Q: What does r2SCAN+rVV10//rev-vdW-DF2 give for the reaction SiFI2* → SiI2* + F* on Si-terminated PtSi(011) (axes b < a < c) (remark: not checked against measurements)?
A: The reaction energy (each species adsorbed separately) is -0.41 eV.

Q: What does transition-state theory on HSE06-D3(BJ)//r2SCAN+rVV10 give for dimethylbis(methylcyclopentadienyl)hafnium adsorbed on hydroxylated monoclinic ZrO2(-111) with 4.5 bridging OH nm⁻² (cell footprint 1.33 nm², gas pressure set to 10 Pa) (remark: not checked against measurements)?
A: The log10 of the equilibrium fractional coverage by the intact molecule, ignoring reactions (250 °C) is -1.7.

Task: estimate the PBE0-D3(BJ)//ωB97X-D3(BJ) result for the gas-phase reaction of Ni(PF3)3 with HI giving the oxidative-addition product NiHI(PF3)3 (remark: the same calculation in ωB97M-V missed its lab check on transition metals' reaction enthalpies; the path may end in a higher isomer of the product).
Answer: reaction enthalpy at 298 K -79.2 kJ/mol

Q: What does r2SCAN give for an O atom (bonded to 2 Ga and 1 Zn; 3.72 Å from the defect) at an O vacancy holding one H (charge -1; as H on metal; the missing O was bonded to 1 In, 1 Ga and 1 Zn; nearest metals In at 1.7 Å, Ga at 1.8 Å, Zn at 2.1 Å, Zn at 2.8 Å and Ga at 3.1 Å) in amorphous InGaZnO4 (cooled at 3 K/ps) (remark: not checked against measurements; a learned potential made the glass; metals trap two of the electrons, and in HSE06 such forms are almost never as stable as charge +1; without the cell's charged background, about 0.2 eV higher per unit of positive charge; with the core hole its sign may differ)?
A: The initial-state O 1s binding-energy shift (relative to its element's mean in the defect-free film) is -0.03 eV and the initial-state O 1s binding-energy shift (relative to the same atom without the defect) is 0.11 eV.

Task: estimate the a collision-limit estimate on r2SCAN-D4//PBE0-D3(BJ) result for the gas-phase reaction Sn(NMe2)4 → Sn(NMe2)3 + NMe2 (remark: not checked against measurements).
Answer: log10 of an upper bound on the high-pressure rate constant in s⁻¹ (200 °C) 0.8, log10 of an upper bound on the high-pressure rate constant in s⁻¹ (300 °C) 4.2 and log10 of an upper bound on the high-pressure rate constant in s⁻¹ (400 °C) 6.7

Task: estimate the r2SCAN+rVV10//rev-vdW-DF2 result for SiCl3OH/MoSi2(110) (tetragonal phase, Mo/Si-terminated) (remark: the same calculation in rev-vdW-DF2 missed its lab check).
Answer: adsorption energy (negative if bound) -1.57 eV and formation energy (against H2O(g), SiH4(g), HCl(g) and H2(g)) -5.06 eV

Task: estimate the CCSD(T)//ωB97X-D3(BJ) result for the TaOF + O channel of gas-phase TaO2F dissociation (remark: not checked against measurements).
Answer: bond dissociation energy at 0 K 6.76 eV

Q: What does HSE06 give for nitrogen on the oxygen site complexed with nitrogen on the oxygen site in alpha-alumina (No. 167) (charge -1, spin 1/2, about C1 symmetry, nucleus: Al with 5 O at 1.87 to 1.98 Å and 1 N at 1.88 Å, 1.88 Å from the atom with the most spin) (remark: the isotropic part lacks core polarization)?
A: The isotropic ²⁷Al hyperfine coupling a is -17.7 MHz and the axial ²⁷Al hyperfine coupling b (A∥ = a + 2b) is 1.51 MHz.